First-principles data

Task: estimate the r²SCAN+rVV10 result for perovskite BaZrO3 with 1 Sc for Zr and 1 F for O in 8 formula units (lowest arrangement found, stress-free, space group Pm, pseudocubic axes a ≤ b ≤ c) (remark: not checked against measurements; the cell is polar, so this may be a frozen ferroelectric's response; its symmetry isn't settled; includes local shifts around the defects).
Answer: formal-charge ionic polarization 1.9 μC/cm2

Task: estimate the DFT (LDA) result for rutile-structured TiO2 with Bi-for-Ti and F-for-O substitutions (1 and 1, respectively, per 16-f.u. supercell) (lowest arrangement found, stress-free, space group Fmm2, the ideal rutile cell's axes a ≤ b) (remark: not checked against measurements; the rutile cell can't hold a distortion that may lower it; functionals disagree on whether it's polar; the cell is polar, so this may be a frozen ferroelectric's response; undoped rutile TiO2 comes out much too soft; includes local shifts around the defects).
Answer: formal-charge ionic polarization 8.6 μC/cm2

Task: estimate the r²SCAN+rVV10 result for perovskite-phase CaTiO3 with Na occupying 2 of the Ca sites and Nb occupying 2 of the Ti sites in 8 formula units (one quasi-random cell, stress-free, space group P1, pseudocubic axes a ≤ b ≤ c) (remark: not checked against measurements; the perovskite cell's tilts and polarity may come from its cation order; the cell is polar, so this may be a frozen ferroelectric's response; includes local shifts around the defects).
Answer: formal-charge ionic polarization 17.0 μC/cm2

Q: What does r²SCAN+rVV10 give for a rock-salt MgO supercell with 4 of its 16 Mg atoms replaced by Be (one quasi-random cell, (111) film clamped to the lattice of VN, space group P1, pseudocubic axes a ≤ b ≤ c) (remark: not checked against measurements; for one orientation of the dopants; the film keeps a shear from its dopants' order; includes local shifts around the defects)?
A: The formal-charge ionic polarization is 37.8 μC/cm2.

Q: What does DFT (LDA) give for Ruddlesden-Popper Sr5Ti4O13 with 2 Sn for Ti in 2 formula units (lowest arrangement found, stress-free, space group Cc, the ideal Ruddlesden-Popper cell's axes a ≤ b) (remark: not checked against measurements; functionals disagree on whether it's polar; the cell is polar, so this may be a frozen ferroelectric's response; includes local shifts around the defects)?
A: The formal-charge ionic polarization is 1.3 μC/cm2.

Q: What does r²SCAN+rVV10 give for perovskite-phase SrZrO3 with 2 lanthanum substituted for strontium and 1 strontium vacancy for every 8 formula units (lowest arrangement found, stress-free, space group Pm, pseudocubic axes a ≤ b ≤ c) (remark: not checked against measurements; the cell is polar, so this may be a frozen ferroelectric's response; includes local shifts around the defects)?
A: The formal-charge ionic polarization is 3.8 μC/cm2.

Task: estimate the DFT-PBEsol result for the layered Ruddlesden-Popper perovskite Ba4Ti3O10 (stress-free, space group Fmm2, the ideal Ruddlesden-Popper cell's axes a ≤ b) (remark: not checked against measurements; the cell is polar, so this may be a frozen ferroelectric's response).
Answer: formal-charge ionic polarization 15.1 μC/cm2